Simulation summary

Formula & Space group & Case & Functional & Remark & Highest zone-center phonon [cm-1] \\
\hline
Na3WO3F3 & R3 & +2.4% uniaxial strain along [0001] & r²SCAN+D3(BJ)-ATM & without LO-TO splitting & 937 \\
B1 hafnium(IV) carbide & - & uniaxially strained by +1% along [110] & PBEsol & without LO-TO splitting & 458 \\
BaAlGaB2O7 & R3 & - & r²SCAN+D4 & without LO-TO splitting & 1306 \\
ZnBiCl & Cmcm & - & LDA & without LO-TO splitting & 237 \\
calcium cadmium copper oxide CaCdCu4O6 & Pmm2 & - & r2SCAN & without LO-TO splitting & 612 \\
ZrTeHBr & R3m & - & r²SCAN+D3(BJ) & without LO-TO splitting & 1066 \\
Ta-Nb-W compound Ta3NbW2 & P4/mmm & - & PET-OMat-S (machine-learned potential) & without LO-TO splitting & 200 \\
B2 CoGa & Pm-3m & - & SevenNet-l3i5 (machine-learned potential) & without LO-TO splitting & 239 \\
Sr3NF3 & Pm-3m & - & PET-OMAD-S (machine-learned potential) & without LO-TO splitting & 310 \\
hcp Hf & P63/mmc & -0.5% biaxial strain in the (10-10) plane & r2SCAN & without LO-TO splitting & 99 \\
CoAsO4 & C2/m & at 4 GPa & HSE06+D3(BJ) & without LO-TO splitting & 746 \\
AgSb3S6 & P-1 & with the lattice vectors of AgBi3S6 & r2SCAN & without LO-TO splitting & 307 \\